First-principles data

BaZn2As2 (space group P4/mmm); PET-MAD-S 1.6 (machine-learned potential) (remark: doubtful: it relaxed to a cell whose proportions differ from the given one's by over 8%; without LO-TO splitting); highest zone-center phonon frequency: 187 cm-1